compound & symmetry & case & method & remark & result & experiment \\
\hline
orthorhombic ordered Hf$_{0.5}$Ti$_{0.5}$Al & Cmmm & - & r2SCAN & - & density of states within about 0.4 eV of the Fermi level 0.743 states/eV per atom & - \\
monoclinic Y$_4$AsP$_2$Se & P2/m & under biaxial strain of +1.5% in the (001) plane & PET-OMat-S (machine-learned potential) & - & energy relative to the unstrained cell 4.576 meV/atom; mean in-plane stress, positive in tension 2.049 GPa & - \\
InAl2NP2 & P3m1 & at 16 GPa & r2SCAN & without LO-TO splitting & highest zone-center phonon 783 cm-1 & - \\
orthorhombic CoSi$_2$ (cobalt disilicide) & Cmce & - & HSE06 & - & density of states within about 0.4 eV of the Fermi level 0.197 states/eV per atom & - \\
GeCSi6 & Pm & - & optPBE-vdW & - & volume 18.1 Å³/atom & - \\
rhombohedral NaOsF$_6$ & R$\bar{3}$ & - & r²SCAN+SOC & - & computed band gap 1.74 eV & - \\
hexagonal ordered Ge$_{0.5}$Si$_{0.5}$C & P$\bar{6}$m2 & under uniaxial strain of +1% in the [11$\bar{2}$0] direction & PBEsol+D3(BJ) & - & computed band gap 1.53 eV & - \\
orthorhombic Nb$_3$Mo$_5$ & Cmmm & - & HSE06 & - & formation energy -0.13 eV/atom & - \\
cubic KNa$_2$Sb & Fm$\bar{3}$m & - & SevenNet-l3i5+D3(BJ) (machine-learned potential) & - & formation energy -0.50 eV/atom & - \\
chalcopyrite CuBS$_2$ & - & - & r²SCAN+D3(BJ) & - & volume 13.9 Å³/atom & - \\
tetragonal MoPdNi$_2$Ge$_2$ & P4mm & - & SevenNet-l3i5 (machine-learned potential) & - & elastic constant C44 37.02 GPa; Poisson's ratio (Hill average) 0.406; longitudinal speed of sound in a polycrystal 4.865 km/s; transverse speed of sound in a polycrystal 1.938 km/s; elastic Debye temperature 272.6 K & - \\
monoclinic Ag$_2$HgGeSSe$_3$ & Cm & under biaxial strain of -0.5% in the (001) plane & PET-OMAD-S (machine-learned potential) & - & energy relative to the unstrained cell 0.162 meV/atom; mean in-plane stress, positive in tension -0.216 GPa & - \\
Ti2PtAgAl2 & P-6m2 & - & EAM (force field) & - & volume 17.1 Å³/atom & - \\
rhombohedral InGa$_4$P$_4$Sb & R3m & - & PBEsol & without LO-TO splitting & highest zone-center phonon 365 cm-1 & - \\
LaYPtGe & Amm2 & - & PBEsol & - & bulk modulus 86 GPa & - \\
rutile stannic oxide & - & under uniaxial strain of -1.2% in the [100] direction & PBEsol & without LO-TO splitting & highest zone-center phonon 736 cm-1 & unstrained SnO2 (rutile, P42/mnm): highest zone-centre phonon = 782 cm⁻¹ (single crystal, B2g) \\
trigonal Cd$_4$Zn$_2$Se$_5$Te & P3m1 & pressure: 0.5 GPa & r2SCAN & - & lattice constant a 4.247 Å; lattice constant c 21.14 Å; density 5.547 g/cm³; mean distance to the nearest neighbour 2.587 Å & - \\
RbLi₂ScSb₂ & P3̄m1 & - & LDA & - & elastic constant C13 16.28 GPa; elastic constant C33 51.88 GPa; elastic constant C44 21.07 GPa; Poisson's ratio (Hill average) 0.220; longitudinal speed of sound in a polycrystal 4.022 km/s; transverse speed of sound in a polycrystal 2.409 km/s & - \\
rhombohedral Li$_2$TlAsI$_6$ & R$\bar{3}$ & under uniaxial strain of +2% in the [0001] direction & r²SCAN+SOC & - & computed smallest direct gap 1.835 eV & - \\
hexagonal Mg$_3$CuNi$_2$In$_3$ & P$\bar{6}$2m & - & MACE-MPA-0 (machine-learned potential) & - & volume 17.6 Å³/atom & - \\
trigonal HfV$_2$SSe$_5$ & P3m1 & - & rVV10 & - & formation energy -0.89 eV/atom & - \\
tetragonal Ti$_2$CoAl$_3$ & P4/mmm & using the Mn$_2$CoAl$_3$ cell parameters & HISS & - & density of states within about 0.2 eV of the Fermi level 0.471 states/eV per atom & - \\
tetragonal YAsV$_2$O$_8$ & I$\bar{4}$m2 & - & r2SCAN & - & hole mass (harmonic mean over directions) 1.514 m_e & - \\
rhombohedral SrCoF$_6$ & R$\bar{3}$m & under uniaxial strain of +1.5% in the [1$\bar{1}$00] direction & HSE06 & doubtful: a missing or small moment may come from starting with too little spin, or none & largest spin moment on one atom 1.121 μB & - \\
monoclinic MgZn$_3$SSe$_3$ & Cm & - & PET-OMat-S (machine-learned potential) & - & formation energy -0.87 eV/atom & - \\
CdHgZn2Te4 & P3m1 & - & r2SCAN & - & lowest optical phonon at the zone centre (negative if imaginary) 19.93 cm⁻¹ & - \\
monoclinic Ba$_2$CaCdC$_4$O$_{12}$ & Pm & - & LDA & - & computed smallest direct gap 3.493 eV & - \\
monoclinic CaClI & C2/m & pressure: 1.5 GPa & HSE06+D3 & - & volume 32.5 Å³/atom & - \\
Cd4SSe3 & Pm & +1.6% biaxial strain in the (001) plane & PET-OMat-S (machine-learned potential) & - & lowest optical phonon at the zone centre (negative if imaginary) 37.13 cm⁻¹ & - \\
rhombohedral Co$_2$NiCu$_3$Sn$_6$ & R$\bar{3}$ & pressure: 4 GPa & N12 & - & computed band gap 0.00 eV & - \\
orthorhombic In$_3$GaP$_3$Bi & Pmm2 & - & PBEsol & without LO-TO splitting & highest zone-center phonon 327 cm-1 & - \\
orthorhombic Ba$_2$Cu$_3$P & Pmm2 & - & PET-OMat-S (machine-learned potential) & without LO-TO splitting & highest zone-center phonon 277 cm-1 & - \\